gallium monoxide [Imm2] was studied in DFT (r2SCAN), where its net spin moment equals 0.00 μ_B/atom.
Within DFT (r2SCAN), Sc6GaSi2 [Immm] is found to have a cell volume per atom of 20.5 Å³ per atom.
Cu2MgO4 [I41/amd] was studied in r²SCAN+U+rVV10, where its K0 equals 93 GPa.
Mg2InTaO6 [R3] was studied in evGW0 from r²SCAN, where its evGW0 direct band gap equals 6.68 eV.
the Mg8Cd15SiS24(1 1 -1) surface [P1] was studied in DFT (r2SCAN), where its surface energy σ equals 0.43 J m⁻².
Within an optimally tuned hybrid with spin-orbit coupling, KCdGeAs2 [P-1] is found to have a calculated band-gap energy of 1.38 eV.
V5Al4 [I4/mmm] was studied in DFT (r2SCAN), where its cell volume per atom equals 14.2 Å³ per atom.
Within r²SCAN+rVV10, the (001) surface of Hg2CdZnS4 [I-42m] is found to have a semilocal EA of 4.97 eV and a depth of the valence band maximum below the vacuum level in semilocal DFT of 5.72 eV.